First-principles data

1. BaHgSnTe4 in I222: G0W0 with spin-orbit coupling computed band gap 0.7 eV
2. SrMn2As2 in P-3m1: r²SCAN shear modulus 39 GPa, Young's modulus 94 GPa
3. V3Mn3Fe4Si2C2 in F-43m, double counting: fixed, bands: r2scan, kelvin: 600: r2SCAN+DMFT at 600 K with a fixed double counting, paramagnetic paramagnet's gap by DMFT 0.0 eV
4. 2H-niobium ditelluride: r2SCAN+rVV10 (remark: the magnetic order is undecided) net moment 0.0 μB/atom
5. Sc6O5 in Cmmm: r²SCAN computed band gap 0.0 eV
6. Zr4V3CrAs4 in Pm: r²SCAN size of the spin polarisation at Fermi level 29 %
7. ThPt3B2 in Cmmm, no spin: r²SCAN density 15.78 g/cm³, cohesive energy 6.41 eV/atom, states at Fermi level 0.569 per eV per atom
8. Ca2TcSiO6 in P21/c: HSE computed band gap 2.7 eV